DFT results

r2SCAN+U+rVV10 gives MnC4H4O4·4H2O (space group P-1) (remark: without LO-TO splitting) an ω$_{max}$(Γ) of 3477 cm^-1.
r2SCAN+U predicts that the nickel manganese indium oxide NiMnIn$_2$O$_6$ (space group P2$_1$/c, monoclinic) (remark: without LO-TO splitting) has an ω$_{max}$(Γ) of 643 cm^-1.